1. MoSi₂(110) surface step SiCl₂CH₃(a) → SiClCH₃(a) + Cl(a) (tetragonal phase, Mo/Si-terminated): rev-vdW-DF2 Si-Cl distance in the transition state (breaking bond) 2.92 Å, magnitude of the transition state's imaginary frequency (rigid slab) 59 cm-1, net Bader charge on the adsorbate in the transition state -0.55 e, zero-point correction to the forward barrier -0.01 eV
2. Si2Cl6* → SiCl2SiCl3* + Cl* on Co/Si-terminated CoSi(100) with 1.3 iPr-amd per nm², 1.56 nm² cell, iPr-amd: N,N'-diisopropylacetamidinate: rev-vdW-DF2 Si-Cl distance in the transition state (breaking bond) 2.72 Å, magnitude of the transition state's imaginary frequency (rigid slab) 48 cm-1, net Bader charge on the adsorbate in the transition state -0.87 e, zero-point correction to the forward barrier -0.01 eV